| crystal | system | theory | remark | shortest bond from adsorbate Ru to surface Ti [Å] |
|---|---|---|---|---|
| Ru(EtCp)2/Ti(0001) (clean surface) | coverage 0.84 per nm², intact | vdW-DF2 | partly dissociated, with a bond stretched by over 18%; at best metastable, as a reacted form is lower in r2SCAN+rVV10 | 2.34 |